Simulation summary

When a defect pair of an Al substitutional on Hf and a Ti substitutional on Hf in m-hafnium(IV) oxide (charge 0, spin 1/2, about C1 symmetry, nucleus: Hf with 7 O at 2.04 to 2.26 Å, 3.65 Å from the atom with the most spin) is calculated with HSE06 (remark: a lower, rearranged state exists; the isotropic part lacks core polarization), the principal component of A(¹⁷⁷Hf) with the smallest absolute value is -1.09 MHz, the ¹⁷⁷Hf A-tensor eigenvalue of intermediate magnitude is -1.19 MHz and the ¹⁷⁷Hf HFC principal value A_ii (greatest in magnitude) is -1.32 MHz.